At the rev-vdW-DF2 on r2SCAN+rVV10 geometries level, single In atom on freestanding 1H-WSe$_2$ monolayer with an Se divacancy formed by removing the top and bottom Se atoms of one column (remark: the same calculation in r2SCAN+rVV10 missed its lab check) shows a binding strength at the deepest site, measured from the isolated atom (positive if bound) of 2.07 eV and a relative energy of the deepest site (zero: adatom on pristine sheet) of -1.36 eV.
According to PBEsol on rescaled r2SCAN geometries, interstitial O paired with Si substituting for Al in Al (Fm$\bar{3}$m, No. 225) (108 atoms in the defect-free supercell) (remark: not checked against measurements; takes r2SCAN's k-mesh correction, which is too large for this functional; may not be converged with the k-mesh) has an E$_b$ of the most stable configuration found (E$_b$ > 0 for attraction) of 0.022 eV.